DFT results

Sb2S3 (P-1) was studied in r²SCAN+rVV10, where its effective hole mass for density of states calculations equals 2.0 m_0, its valence band effective density of states Nv at room temperature equals 7e+19 per cm³ and its energy separation ΔE to the next valence band equals 0.14 eV.
Within r²SCAN+rVV10, GePSe (Pnna) is found to have an effective hole mass for density of states calculations of 1.4 m_0, a valence band effective density of states Nv at room temperature of 4e+19 per cm³ and an energy separation ΔE to the next valence band of 0.00 eV.
InIBr2 (P-1) was studied in r²SCAN+rVV10, where its effective hole mass for density of states calculations equals 1.9 m_0, its valence band effective density of states Nv at room temperature equals 6.7e+19 per cm³ and its energy separation ΔE to the next valence band equals 0.30 eV.
Within r²SCAN+rVV10, LiHCl2 (Cm) is found to have an effective hole mass for density of states calculations of 2.8 m_0, a valence band effective density of states Nv at room temperature of 1.2e+20 per cm³ and an energy separation ΔE to the next valence band of 0.06 eV.
LiHCO3 (P-1) was studied in r²SCAN+rVV10, where its effective hole mass for density of states calculations equals 5.3 m_0, its valence band effective density of states Nv at room temperature equals 3e+20 per cm³ and its energy separation ΔE to the next valence band equals 0.59 eV.
Within r²SCAN+rVV10, paralaurionite (Pb(OH)Cl) is found to have an effective hole mass for density of states calculations of 3.1 m_0, a valence band effective density of states Nv at room temperature of 1.3e+20 per cm³ and an energy separation ΔE to the next valence band of 0.34 eV.
MnW2Se2S4 (Pc) was studied in r²SCAN+rVV10, where its effective hole mass for density of states calculations equals 2.3 m_0, its valence band effective density of states Nv at room temperature equals 9e+19 per cm³ and its energy separation to the next valence band of the same spin equals 0.00 eV.
SmPaSe4 (C2/m) was studied in r²SCAN+rVV10, where its effective hole mass for density of states calculations equals 0.70 m_0, its valence band effective density of states Nv at room temperature equals 1.5e+19 per cm³ and its energy separation ΔE to the next valence band equals 0.69 eV.
Within r²SCAN+rVV10, C6H4Cl2N2NiO (P2/c) is found to have an effective hole mass for density of states calculations of 4.7 m_0, a valence band effective density of states Nv at room temperature of 2.6e+20 per cm³ and an energy separation to the next valence band of the same spin of 0.28 eV.
Within r²SCAN+rVV10, C7H3NO4Pb (P2_1/c) is found to have an effective hole mass for density of states calculations of 7.8 m_0, a valence band effective density of states Nv at room temperature of 5.5e+20 per cm³ and an energy separation ΔE to the next valence band of 0.00 eV.
InGaTiF6 (C2) was studied in r²SCAN+U, where its effective hole mass for density of states calculations equals 1.7 m_0, its valence band effective density of states Nv at room temperature equals 5.4e+19 per cm³ and its energy separation ΔE to the next valence band equals 1.69 eV.
Within r²SCAN+rVV10, NaBrF6 (C2/m) is found to have an effective hole mass for density of states calculations of 11 m_0, a valence band effective density of states Nv at room temperature of 8.7e+20 per cm³ and an energy separation ΔE to the next valence band of 1.42 eV.
Within r²SCAN+rVV10, Bi3SbS6 (P21/m) is found to have an effective hole mass for density of states calculations of 2.9 m_0, a valence band effective density of states Nv at room temperature of 1.2e+20 per cm³ and an energy separation ΔE to the next valence band of 0.03 eV.
C6H16Cl4N2Pb (P2_1/c) was studied in r²SCAN+rVV10, where its effective hole mass for density of states calculations equals 1.3 m_0, its valence band effective density of states Nv at room temperature equals 3.6e+19 per cm³ and its energy separation ΔE to the next valence band equals 0.89 eV.
In2Se5 (C2/c) was studied in r²SCAN+rVV10, where its effective hole mass for density of states calculations equals 1.9 m_0, its valence band effective density of states Nv at room temperature equals 6.4e+19 per cm³ and its energy separation ΔE to the next valence band equals 0.00 eV.
Within r²SCAN+rVV10, MoO3 (Pc) is found to have an effective hole mass for density of states calculations of 4.8 m_0, a valence band effective density of states Nv at room temperature of 2.6e+20 per cm³ and an energy separation ΔE to the next valence band of 0.45 eV.
MgCdCl4 (C2/m) was studied in r²SCAN+rVV10, where its effective hole mass for density of states calculations equals 6.2 m_0, its valence band effective density of states Nv at room temperature equals 3.8e+20 per cm³ and its energy separation ΔE to the next valence band equals 0.00 eV.
B2S2O9 (C2) was studied in r²SCAN+rVV10, where its effective hole mass for density of states calculations equals 5.5 m_0, its valence band effective density of states Nv at room temperature equals 3.3e+20 per cm³ and its energy separation ΔE to the next valence band equals 0.05 eV.
Within r²SCAN+rVV10, NdPaSe4 (C2/m) is found to have an effective hole mass for density of states calculations of 0.68 m_0, a valence band effective density of states Nv at room temperature of 1.4e+19 per cm³ and an energy separation ΔE to the next valence band of 0.65 eV.
Within r²SCAN+rVV10, ZrTiS4 (P2/m) is found to have an effective hole mass for density of states calculations of 2.6 m_0, a valence band effective density of states Nv at room temperature of 1.1e+20 per cm³ and an energy separation ΔE to the next valence band of 0.01 eV.
Within r²SCAN+rVV10, PdGeS3 (Cmc2_1) is found to have an effective hole mass for density of states calculations of 1.5 m_0, a valence band effective density of states Nv at room temperature of 4.6e+19 per cm³ and an energy separation ΔE to the next valence band of 0.52 eV.
Sn3TeSeS (P2_1/m) was studied in r²SCAN+rVV10, where its effective hole mass for density of states calculations equals 0.62 m_0, its valence band effective density of states Nv at room temperature equals 1.2e+19 per cm³ and its energy separation ΔE to the next valence band equals 0.09 eV.
Within r²SCAN+rVV10, TlHBr (Immm) is found to have an effective hole mass for density of states calculations of 1.7 m_0, a valence band effective density of states Nv at room temperature of 5.5e+19 per cm³ and an energy separation ΔE to the next valence band of 0.23 eV.
C22H16Cd3N30S6 (P-1) was studied in r²SCAN+rVV10, where its effective hole mass for density of states calculations equals 7.7 m_0, its valence band effective density of states Nv at room temperature equals 5.3e+20 per cm³ and its energy separation ΔE to the next valence band equals 0.04 eV.
Within r²SCAN+rVV10, ScAlSe3 (Ama2) is found to have an effective hole mass for density of states calculations of 0.95 m_0, a valence band effective density of states Nv at room temperature of 2.3e+19 per cm³ and an energy separation ΔE to the next valence band of 0.13 eV.
Within r²SCAN+U+rVV10, FeAlO2Cl2 (Pmm2) is found to have an effective hole mass for density of states calculations of 4.4 m_0, a valence band effective density of states Nv at room temperature of 2.3e+20 per cm³ and an energy separation to the next valence band of the same spin of 0.31 eV.
ZrSn2Cl8 (C2/m) was studied in r²SCAN+rVV10, where its effective hole mass for density of states calculations equals 2.4 m_0, its valence band effective density of states Nv at room temperature equals 9.1e+19 per cm³ and its energy separation ΔE to the next valence band equals 0.36 eV.
Within r²SCAN+rVV10, YI2Cl (C2/m) is found to have an effective hole mass for density of states calculations of 1.3 m_0, a valence band effective density of states Nv at room temperature of 3.6e+19 per cm³ and an energy separation ΔE to the next valence band of 0.39 eV.
Within r²SCAN+rVV10, HfS3 (Cmcm) is found to have an effective hole mass for density of states calculations of 1.3 m_0, a valence band effective density of states Nv at room temperature of 3.8e+19 per cm³ and an energy separation ΔE to the next valence band of 0.17 eV.
Within r²SCAN+U+rVV10, Mn2F7 (C2/c) is found to have an effective hole mass for density of states calculations of 6.3 m_0, a valence band effective density of states Nv at room temperature of 3.9e+20 per cm³ and an energy separation to the next valence band of the same spin of 0.29 eV.
Within r²SCAN+rVV10, ZrTe2S6 (C2/m) is found to have an effective hole mass for density of states calculations of 1.0 m_0, a valence band effective density of states Nv at room temperature of 2.6e+19 per cm³ and an energy separation ΔE to the next valence band of 0.35 eV.
Within r²SCAN+rVV10, LiTeO2Br (P21/m) is found to have an effective hole mass for density of states calculations of 1.2 m_0, a valence band effective density of states Nv at room temperature of 3.5e+19 per cm³ and an energy separation ΔE to the next valence band of 0.73 eV.